Calculated properties

ZrW3Te8 (space group Pm) / rVV10 / density of states within about 0.4 eV of the Fermi level: 0.478 states/eV per atom